formula  symmetry  case  method  result
Cd3Au4Mn  I4/mmm, No. 139  -  WC  density of states within about 0.2 eV of the Fermi level 0.276 states/eV per atom; spin polarisation near the Fermi level -4.86 %; largest spin moment on one atom 3.979 μB
ScSbS  P4/nmm, No. 129  ε_[001] = +1.5%, uniaxial  AM05  theoretical band gap 0.00 eV
hexagonal Mn5Ge3  P63/mcm  -  PBEsol+DMFT  largest lasting moment of a d shell in the paramagnet 2.837 μB; largest instantaneous moment of a d shell 3.174 μB
Pb2ZrTiO6 (PZT 50/50)  P4/mmm, No. 123  -  QSGW  theoretical smallest direct gap 3.264 eV; median energy of the optical transitions 7.533 eV